According to DFT (r2SCAN), gallium(III) selenide (space group Cc) (on the lattice of Ga2S3) has a mean distance from the Se site to its first shell of neighbours of 2.375 Å.